Calculated properties

monoclinic SnSSe [Cc], uniaxial strain ε = +0.8% along [010] | DFT (PBEsol) (remark: doubtful) | harmonic average of the effective mass of holes over crystal directions: 0.440 m₀
trigonal HgMg2STe2 [P3m1] | DFT (PBEsol) | harmonic average of the effective mass of holes over crystal directions: 0.187 m₀
orthorhombic Zn3CaS4 [Amm2] | DFT (PBE) (remark: doubtful) | harmonic average of the effective mass of holes over crystal directions: 0.545 m₀
CdPbSSe [R3m] | DFT-LDA | harmonic average of the effective mass of holes over crystal directions: 0.503 m₀
rhombohedral ordered Mg0.2Zn0.8O [R3m], under biaxial strain of +3% in the (0001) plane, other dimensions fixed | DFT (PBEsol) | harmonic average of the effective mass of holes over crystal directions: 0.539 m₀ | strain energy: 22.38 meV per atom | average in-plane stress (tensile positive): 9.449 GPa
Cs2LiBiBr6 [Fm-3m], +1% uniaxial strain along [111], other dimensions held | DFT (PBEsol) | harmonic average of the effective mass of holes over crystal directions: 1.464 m₀ | strain energy: 0.281 meV per atom | σ (uniaxial, tension positive): 0.309 GPa
Sn3S2Se4, 2D sheet, +0.8% equibiaxial in-plane strain | optB88-vdW | harmonic average of the effective mass of holes over crystal directions: 0.451 m₀ | strain energy: 1.290 meV per atom | average in-plane stress (tensile positive): 0.595 N/m
trigonal ordered ZrS1.5Se0.5 [P3m1] | PBE+D3(BJ) | harmonic average of the effective mass of holes over crystal directions: 0.297 m₀ | G_VRH: 27.12 GPa | modulus of elasticity (Hill average): 65.90 GPa | elastic modulus C11: 129.8 GPa | elastic modulus C12: 25.92 GPa
LaScO3 [P3m1] | DFT (PBE) | harmonic average of the effective mass of holes over crystal directions: 1.924 m₀
Li2PbGeSe4 [I-4] | DFT (PBEsol) | harmonic average of the effective mass of holes over crystal directions: 0.796 m₀
tetragonal CSi5N8 [I-4] | GFN1-xTB (tight binding) | harmonic average of the effective mass of holes over crystal directions: 2.339 m₀ | G_VRH: 113.8 GPa | modulus of elasticity (Hill average): 294.9 GPa | elastic modulus C11: 344.9 GPa | elastic modulus C12: 198.0 GPa
rhombohedral TaLi2SbO6 [R3] | PW91 (remark: doubtful) | harmonic average of the effective mass of holes over crystal directions: 2.213 m₀
orthorhombic PbRbI2Br [Pmmm] | DFT (PBEsol) | harmonic average of the effective mass of holes over crystal directions: 0.403 m₀
orthorhombic Al3P2As [Imm2] | DFT (r2SCAN) | harmonic average of the effective mass of holes over crystal directions: 0.334 m₀
tetragonal Sn2PbBaO6 [P4/mmm] | DFT (PBE) (remark: doubtful) | harmonic average of the effective mass of holes over crystal directions: 1.494 m₀
rhombohedral CrNaSe2 [R-3m], uniaxial strain ε = +1.5% along [1-100] | DFT (PBEsol) (remark: doubtful) | harmonic average of the effective mass of holes over crystal directions: 2.747 m₀